DFT results

* Ce₃AsS₃ in P2₁3, #198, (100) facet: r2SCAN (remark: on (100), N next to Ce, H to As) energy of dissociatively adsorbed NH₃ with adjacent fragments, using the r²SCAN functional -1.43 eV
* Hf2MoTl in P4/mmm, (001) surface: r2SCAN (remark: on the Hf side of (001), N next to Hf, H to Hf and Mo) energy of dissociatively adsorbed NH₃ with adjacent fragments, using the r²SCAN functional -2.39 eV
* BaSrAs₃ in Pnna, #52, (100) facet: r2SCAN (remark: on the first side of (100), N next to Sr, H to As) energy of dissociatively adsorbed NH₃ with adjacent fragments, using the r²SCAN functional 0.01 eV
* NaGdGa₄ in P6̄m2, #187, (0001) facet: r2SCAN (remark: on the Na side of (0001), N next to Na, H to Ga) energy of dissociatively adsorbed NH₃ with adjacent fragments, using the r²SCAN functional -0.33 eV
* Ba₉In₄ in I4/m, #87, (100) facet: r2SCAN (remark: on the Ba side of (100), N next to Ba, H to Ba and In) energy of dissociatively adsorbed NH₃ with adjacent fragments, using the r²SCAN functional -1.86 eV
* MnNiP in P6̄2m, #189, (112̄1) facet: r2SCAN (remark: on the NiP side of (11−21), next to Mn and Ni) energy of dissociatively adsorbed NH₃ with adjacent fragments, using the r²SCAN functional -0.82 eV
* CaSmGa in Pnma, #62, (210) facet: r2SCAN (remark: on (210), next to Ca and Sm) energy of dissociatively adsorbed NH₃ with adjacent fragments, using the r²SCAN functional -2.28 eV
* EuCu4P3 in P4/mmm, (102) surface: r2SCAN (remark: on (102), N next to Eu, H to P) energy of dissociatively adsorbed NH₃ with adjacent fragments, using the r²SCAN functional 0.21 eV
* TiCoBi in F4̄3m, #216, (110) facet: r2SCAN (remark: on (110), next to Co and Ti) energy of dissociatively adsorbed NH₃ with adjacent fragments, using the r²SCAN functional -1.72 eV
* HfMoSi in Pnma, #62, (101) facet: r2SCAN (remark: on (101), next to Hf and Mo) energy of dissociatively adsorbed NH₃ with adjacent fragments, using the r²SCAN functional -2.72 eV
* LaMgGa in P6̄2m, #189, (112̄1) facet: r2SCAN (remark: on the LaGa side of (11−21), N next to La, H to La and Mg) energy of dissociatively adsorbed NH₃ with adjacent fragments, using the r²SCAN functional -1.94 eV
* Ti₃InB in Pm3̄m, #221, (100) facet: r2SCAN (remark: on the Ti2B side of (100), N next to Ti, H to B and Ti) energy of dissociatively adsorbed NH₃ with adjacent fragments, using the r²SCAN functional -1.97 eV
* Heusler Co₂FeGe, (110) facet: r2SCAN (remark: on (110), next to Co and Fe) energy of dissociatively adsorbed NH₃ with adjacent fragments, using the r²SCAN functional -0.74 eV
* Gd₃Hg₅ in Cmcm, #63, (111) facet: r2SCAN (remark: on (111), next to Gd) energy of dissociatively adsorbed NH₃ with adjacent fragments, using the r²SCAN functional -1.15 eV
* Hg₄In₅Se in R3̄m, #166, (102̄) facet: r2SCAN (remark: on (10−2), nearest to In) energy of dissociatively adsorbed NH₃ with adjacent fragments, using the r²SCAN functional 1.04 eV
* Ba2CuZn in Amm2, (001) surface: r2SCAN (remark: on the second side of (001), N next to Ba, H to Cu) energy of dissociatively adsorbed NH₃ with adjacent fragments, using the r²SCAN functional -1.50 eV